Compound & Symmetry & Case & Method & Remark & Result \\
\hline
zinc-blende GaP & F-43m & O on P's site, net spin 0 μB at charge +1 and 1 μB at charge 0 & HISS & this level is far from its measurements & mass-weighted atomic displacement between the relaxed +1 and 0 charge states 3.65 amu^½ Å; maximum displacement of any atom between the q = +1 and q = 0 geometries 0.40 Å \\
MoOCl4 adsorbed on α-cristobalite SiO2(101) with 2.4 × 10¹⁴ OSiMe3 and 2.4 × 10¹⁴ OH per cm² & - & molecularly adsorbed at 0.61 per nm² & HSE06-D3//r2SCAN+rVV10 & not checked against measurements; one of several forms of this termination & adsorption energy (negative if bound) -0.68 eV \\
gas-phase dissociative ionization e⁻ + NMe2 → NMe⁺ (rearranged) + CH3 + 2 e⁻ & - & parent molecule: dimethylaminyl radical & PBE0-D3(BJ)//ωB97X-D3(BJ) & not checked against measurements & 0 K thermochemical threshold energy 10.70 eV \\
the reaction Rh(acac)(CO)2* + O* → Rh(CH3C(O)CHC(CH2)O)(CO)2* + OH* on Rh(111) & - & acac: acetylacetonate & harmonic transition-state theory on RPBE//rev-vdW-DF2 & the barrier may be too low, as DFT didn't follow the whole path & log10 of the forward rate coefficient in s⁻¹ per surface site at 200 °C, for unit coverages of the reactants 3.6; log10 of the forward rate coefficient in s⁻¹ per surface site at 300 °C, for unit coverages of the reactants 5.2; log10 of the forward rate coefficient in s⁻¹ per surface site at 400 °C, for unit coverages of the reactants 6.3; log10(k_rev/s⁻¹) at 300 °C, per site at unit coverages 4.9 \\
hcp Re & - & - & r2SCAN + SOC + Boltzmann transport & the phonons aren't converged; the lattice has imaginary phonons at 295 K in one or more functionals & a-axis phonon-limited resistivity at 373 K 21.9 micro-ohm cm; c-axis phonon-limited resistivity at 373 K 17.9 micro-ohm cm; average electrical resistivity over crystal directions at 373 K, phonon scattering only 20.4 micro-ohm cm \\
organosilicate glass (SiCOH) with one methyl group to each Si (modelled as Si22C22O33H66) & - & one HF molecule, at one cell's lowest site, centred 2.32 Å from the nearest atom of the undisturbed glass, closest contacts H to O 1.62 Å and F to H 2.47 Å, at rest & r2SCAN+rVV10 & the glass is a bond-switching model & highest harmonic frequency of the guest (host atoms fixed) 3360 1/cm; 2nd highest harmonic frequency of the guest (host atoms fixed) 860 1/cm; guest harm. vib. freq. (3rd highest, glass fixed) 730 1/cm; 4th highest harmonic vibrational wavenumber of the guest in the rigid glass 190 1/cm; 5th highest harmonic vibrational wavenumber of the guest in the rigid glass 90 1/cm; 6th highest harmonic vibrational wavenumber of the guest in the rigid glass 70 1/cm \\
a-Al2O3 slab with 7.2 surface OH per nm² & - & reaction O-H* + HBpin → O-B(pin)* + H2 (HBpin = pinacolborane), 10 Pa gas pressure, 1.11 nm² cell & transition-state theory on rev-vdW-DF2//r2SCAN+rVV10 & this method missed its lab check on sticking probabilities; a higher saddle may lie on the way; includes a surface proton's move; one patch of a glass that a learned potential made; other bonds change too; the slab has a lower form & log10 of the net rate per site in s⁻¹ at 150 °C, ignoring competing reactions 2.8; log10 of the net rate per site in s⁻¹ at 250 °C, ignoring competing reactions 1.9; log10 of the net rate per site in s⁻¹ at 350 °C, ignoring competing reactions 1.3; log10 of the net rate per site in s⁻¹ at 450 °C, ignoring competing reactions 0.9 \\
rhenium atom replacing molybdenum in a free-standing 2H-MoTe2 monolayer & - & - & rev-vdW-DF2 & a lower bound, as the guest's own compounds aren't counted; not checked against measurements & formation enthalpy of the neutral defect, ΔH_f(q = 0), Mo-rich, Re chemical potential set by hcp Re 1.50 eV; formation enthalpy of the neutral defect, ΔH_f(q = 0), Te-rich, Re chemical potential set by hcp Re 0.97 eV \\
gas-phase reaction SiCl3(NEtMe) → SiCl2(NEtMe) + Cl & - & - & a collision-limit estimate on ωB97M(2)//PBE0-D3(BJ) & not checked against measurements & upper limit of log10 k∞ (k∞ in s⁻¹) at 200 °C -33.9; upper limit of log10 k∞ (k∞ in s⁻¹) at 300 °C -25.0; upper limit of log10 k∞ (k∞ in s⁻¹) at 400 °C -18.7 \\
TiSi2 & #70 & native Ti interstitial, lattice parameters ordered a < b < c & r2SCAN + dilute-defect thermodynamics & not checked against measurements; a host atom left its site as it relaxed & E_f,eff (low T, stoichiometric composition) 3.81 eV \\
amorphous HfO2 with 6.7 OH per nm² & - & reaction O-H* + MoCl5 → O-MoCl4* + HCl at a full inhibitor layer of bis(dimethylamino)dimethylsilane (bound by SiMe2(NMe2)2 + H* → SiC4H12N* + C2H7N; 1.7 per nm²), 1.19 nm² cell, gas at 10 Pa & transition-state theory on HSE06-D3(BJ)//r2SCAN+rVV10 & not checked against measurements; from a constrained structure, not a true saddle; includes a rearrangement of the surface; its electronic state is in doubt; one patch of a glass that a learned potential made; with estimated vibrations & log10 of the net rate per site in s⁻¹ at 250 °C, ignoring competing reactions 3.0; log10 of the net rate per site in s⁻¹ at 400 °C, ignoring competing reactions 1.9; log10 of the net rate per site in s⁻¹ at 550 °C, ignoring competing reactions 1.2 \\
B19 IrMo & - & - & RPBE + Boltzmann transport & the same calculation in r2SCAN missed its lab check; the phonons aren't converged & a-axis phonon-limited resistivity at 295 K 11.4 micro-ohm cm; ρ_b(295 K), phonon-limited 11.6 micro-ohm cm; c-axis phonon-limited resistivity at 295 K 11.9 micro-ohm cm; average electrical resistivity over crystal directions at 295 K, phonon scattering only 11.7 micro-ohm cm \\
an isolated pair of neutral Ta atoms & - & lowest electronic state found, relative to the separate atoms & scalar-relativistic PBE0 & not checked against measurements; lacks spin-orbit coupling, which matters here & E_int at R = 1.8 Å -0.053 eV; E_int at R = 2 Å -2.921 eV \\
ZnGaInO4 & #10 & indium–oxygen divacancy, in the cation-ordered cell, at the In site with 6 O nearest neighbours (average bond 2.19 Å) and the O site with 3 In and 1 Zn nearest neighbours (average bond 2.12 Å), spin moment 2 μB for charge +1 and 1 μB for charge 0 & DD-r2SCAN & one charge is never the lowest (negative U); from an extrapolated curve; such barriers missed their lab check, and real ones can be far lower & electron capture barrier E_b (classical, CCD, initial charge state q = +1) 0.44 eV; Marcus barrier for electron capture in charge state +1 0.48 eV; ΔE_b for hole capture, q = 0 (classical, from potential energy curves along the configuration coordinate) 0.01 eV; Marcus barrier height for hole trapping at the defect with charge 0 0.01 eV \\
the gas-phase reaction Si(CH3)3(NHSi(CH3)3) + Si(O)(OSiH3)2 → Si(CH3)3(NHSi(OSiH3)2(OSi(CH3)3)) & - & second reactant: a molecular model of a silanone, which is an Si=O; surface modeled: silica & collision theory for hard spheres 5 Å across & not checked against measurements; no saddle was found, and the real rate may be far lower & log10 rate constant (upper bound, cm3 molecule-1 s-1, 100 °C, high-P limit) -9.6; log10 rate constant (upper bound, cm3 molecule-1 s-1, 200 °C, high-P limit) -9.5; log10 rate constant (upper bound, cm3 molecule-1 s-1, 300 °C, high-P limit) -9.5; log10 rate constant (upper bound, cm3 molecule-1 s-1, 400 °C, high-P limit) -9.5 \\
HF2⁻-mediated Ge–Si bond breaking with NH4⁺ participation in the SiGe model compound GeH2(SiH3)-SiH3 in water & - & reactants plus 3 explicit H2O, preformed etchant complex conc. 1 M, direct non-adduct route & ωB97M-V/C-PCM//B3LYP-D4 & this method missed its lab check; ωB97M-V's barriers for Ge and SiGe are far above those from measured etch rates & Gibbs energy of activation at 25 °C taken as the largest increase from the reactants or any preceding minimum 171.2 kJ mol⁻¹; per-bond log10 TST rate (rate in s⁻¹) for 1 M preassociated etchant at T = 25 °C -17.2 \\